First-principles data

At the r2SCAN level, HfNbCoSi2 (space group C2/m) shows a mean nearest-neighbour (NN) distance of hafnium for a coordination number of 16 of 2.950 Å.